Simulation summary

PET-OMat-S (machine-learned potential) run on Au₄Nb (#139) finished: formation energy from the elements = -0.10 eV/atom
BEEF-vdW run on Ga₄NiMn₇V₄ (#215) (remark: doubtful: it includes the strain energy of another functional's geometry) finished: formation energy from the elements = -0.20 eV/atom